Calculated properties

HfPt3S6Se2 (P3m1) | MACE-MPA-0+D3(BJ) (machine-learned potential) | lowest optical phonon frequency at Γ (imaginary shown as negative) 19.29 cm^-1
YHOSe (P21/m), -1.5% (001) biaxial strain | r2SCAN meta-GGA (remark: without LO-TO splitting) | top zone-centre optical mode 3646 cm^-1